Simulation summary

r2SCAN+rVV10//rev-vdW-DF2 run on CO adsorbed on Mo(110) precovered with 2.3 acac per nm², 1.75 nm² cell, acac: acetylacetonate (remark: the same calculation in rev-vdW-DF2 missed its lab check on clean surfaces; the layer has a lower arrangement that the search missed) finished: surface binding energy of the adsorbate, Eb (negative if bound) = -2.29 eV